formula  system  method  remark  result
CH3NH2 adsorbed on Mo/N-terminated β-Mo2N(001)  -  RPBE//rev-vdW-DF2  the same calculation in rev-vdW-DF2 missed its lab check  adsorption energy (negative if bound) -0.74 eV; formation energy (against CH4(g), NH3(g) and H2(g)) 0.42 eV
gas-phase reaction BCl3(NH2Me) → BCl3 + MeNH2  -  a collision-limit estimate on CCSD(T)//PBE0-D3(BJ)  not checked against measurements  log10 of an upper bound on the high-pressure rate constant in s⁻¹ (200 °C) 4.4; log10 of an upper bound on the high-pressure rate constant in s⁻¹ (300 °C) 6.8; log10 of an upper bound on the high-pressure rate constant in s⁻¹ (400 °C) 8.5
amorphous InGaZnO4  O atom (bonded to 2 In and 2 Zn at 1.96 to 2.25 Å), non-defective cell, melt-quench realization 8  DFT (r2SCAN)  such values missed their lab check; a learned potential made the glass  quadrupole coupling C_Q of ¹⁷O 1.29 MHz; field-gradient asymmetry η 0.30
cubic ZnTe  Zn-site Si (Si(Zn))  r2SCAN+rVV10  -  distance from the Si atom to its nearest neighbour, Te (charge 0) 2.67 Å; displacement of the Si atom from the lattice site (charge 0) 1.82 Å; distance from the Si atom to its nearest neighbour, Zn (charge -2) 2.41 Å; displacement of the Si atom from the lattice site (charge -2) 2.26 Å